DFT results

formula, case, functional, remark, harmonic vibrational frequency of the guest's highest mode with the glass atoms frozen [cm⁻¹], 2nd highest harmonic frequency from the guest-only partial Hessian [cm⁻¹], 3rd highest harmonic vibrational wavenumber of the guest in the rigid glass [cm⁻¹], 4th highest guest harmonic frequency in the frozen-host approximation [cm⁻¹], 5th highest guest harmonic frequency in the frozen-host approximation [cm⁻¹]
low-density amorphous SiO₂ network, "one N2 molecule, lowest-energy interstitial site of one cell, centre 3.29 Å from the nearest pristine host atom, shortest contact with the host N···O 3.29 Å, static configuration", r²SCAN+rVV10, the glass is a bond-switching model, 2500, 90, 70, 70, 50